Calculated properties

* Ba2HgWO6 [Fm-3m]: HSE06 hybrid DFT theoretical lowest direct bandgap 4.44 eV, ρ 8.33 g cm⁻³, energy above the convex hull of competing phases 91 meV/atom
* Al2Nb5WZr4 [Amm2]: r2SCAN meta-GGA ω_log 13.3 meV, intrinsic London penetration depth calculated with r²SCAN 101 nm, r2SCAN superconducting coherence length in the clean limit 5 nm, superconducting gap variation over the Fermi surface (r2SCAN) 48 %, λ⟨ω²⟩ (r2SCAN) 404 meV²